Calculated properties

1. Ca$_{3}$UZr$_{2}$N$_{6}$ (space group C2/m, no. 12): r²SCAN DOS at the Fermi level (SOC included) 0.27 per eV per atom
2. V4Mo3Ru (space group Pmmm): r²SCAN worst-axis resistivity scaling figure of merit ρ$_{0}$ × λ 11.9 ×10⁻¹⁶ Ω m²
3. benitoite-type BaTiSi$_{3}$O$_{9}$: r²SCAN energy offset between the first and second valence bands 0.10 eV
4. Sc$_{8}$CS$_{4}$ (space group R$\bar{3}$m, no. 166): r²SCAN interband part of Im ε(ω) at a photon energy of 3 eV 6.0, interband part of Im ε(ω) at a photon energy of 5 eV 6.0